| compound | symmetry | functional | remark | ΔH_mix relative to Ba2TiSnO6 (Fm-3m) and Sr2TiSnO6 (Fm-3m) [meV atom⁻¹] |
|---|---|---|---|---|
| BaSrTiSnO6 | F-43m, #216 | DFT-LDA | doubtful: the cell and its end members may not have kept one structure | 6.073 |